Calculated properties

K5F3Cl2 (R-3m, No. 166) (at 3 GPa) was studied in r2SCAN, where its electron effective mass m* equals 0.51 m_e.